rev-vdW-DF2 gives Si-terminated MnP-type RhSi(011) with an adlayer of NH2 (axes b < a < c) (1.58 nm² cell) (remark: not checked against measurements) an adsorbate formation energy averaged over the layer, 0.6 nm⁻², with chemical potentials set by NH3(g) and H2(g) of -0.89 eV, an adsorbate formation energy averaged over the layer, 2.5 nm⁻², with chemical potentials set by NH3(g) and H2(g) of -0.83 eV and an adsorbate formation energy averaged over the layer, 5.1 nm⁻², with chemical potentials set by NH3(g) and H2(g) of -0.80 eV.
transition-state theory on optB88-vdW//r2SCAN+rVV10 gives the reaction [C5H6O2]H* + Hf(NEtMe)4 → [C5H6O2]Hf(NEtMe)3* + HNEtMe (Hf(NEtMe)4 = tetrakis(ethylmethylamido)hafnium) at a full inhibitor layer of acetylacetone (enol) (bound by Hacac → C5H7O2* + ½ H2; 2.5 per nm²) on bare ruthenium(0001) (1.57 nm² cell, gas at 10 Pa) (remark: not checked against measurements; the top may be a constrained point on the way into the layer; with estimated vibrations) a log10 of the net rate per site in s⁻¹ at 150 °C, ignoring competing reactions of 2.7, a log10 of the net rate per site in s⁻¹ at 250 °C, ignoring competing reactions of 0.9 and a log10 of the net rate per site in s⁻¹ at 350 °C, ignoring competing reactions of -0.3.
LDA on rescaled PBEsol geometries gives the (7 5 -1) surface plane of copper (Cu) [Fm-3m, no. 225] (unreconstructed, vicinal to (110)) (remark: not checked against measurements) a work function φ of 4.72 eV.
r2SCAN with semicore states predicts that an In atom (bonded to 6 O at 2.06 to 2.30 Å) in non-crystalline InGaZnO4 formed by cooling at 3 kelvin per picosecond (defect-free, quenched sample 5) (remark: such values missed their lab check, which had only other elements; a learned potential made the glass) has a ¹¹⁵In C_Q of -169 MHz.
HSE06 + transition-state theory with a kT/h prefactor gives O vacancy in the vicinity of the a-In3GaZn2O8/a-HfO2 interface (2.9 Å into the amorphous In3GaZn2O8 from interface 1, total charge 0, reaction: the O vacancy + H2 → 2 H on its cations) (remark: one path at one site in one model; the reactants have a lower arrangement; not checked against measurements) a log10 of the ZPE-corrected forward rate constant in s⁻¹ at 125 °C of -0.4 and a log10 of the ZPE-corrected forward rate constant in s⁻¹ at 400 °C of 5.2.
rev-vdW-DF2 gives Al/Ni-terminated NiAl(110) with one Ni atom 4.2 Å below the surface replaced by N (N relaxes off the site) a height of N relative to the top atomic plane of the clean surface of -3.26 Å, an off-site relaxation distance of nitrogen of 1.30 Å, a shortest N–Ni distance of 1.93 Å, a shortest N–Al distance of 1.94 Å, an atoms-in-molecules (AIM) charge of nitrogen of -2.18 e and a largest host-lattice atomic displacement u_max of 0.38 Å.
optB88-vdW//rev-vdW-DF2 gives the reaction SiH2SiH2* → 2 SiH2* on Si-terminated NbSi2(10-12) (remark: not checked against measurements; an adsorbate has partly split) a reaction energy relative to isolated adsorbed species, without coadsorbate interactions of 0.01 eV.
transition-state theory on r2SCAN+rVV10 predicts that the reaction [C6H5N]H* + Mo(NtBu)2(NMe2)2 → [C6H5N]Mo(NtBu)2(NMe2)* + HNMe2 (Mo(NtBu)2(NMe2)2 = bis(tert-butylimido)bis(dimethylamido)molybdenum) at a full inhibitor layer of aniline (bound by aniline → C6H6N* + ½ H2; 2.6 per nm²) on bare Mo(110) (1.54 nm² cell, gas at 10 Pa) (remark: not checked against measurements; from a constrained structure, not a true saddle; with estimated vibrations) has an Arrhenius activation energy for reaction from the adsorbed state (250 °C) of 1.44 eV, a base-10 logarithm of the Arrhenius A factor for reaction from the adsorbed precursor state in s⁻¹ at 250 °C of 9.5, a log10[k(250 °C)/s⁻¹] for the adsorbed precursor state reacting of -4.4, a log10 of the back-reaction rate constant in s⁻¹ at 250 °C of 8.8 and a lg of the reactive collision probability at the surface at 250 °C of -16.1.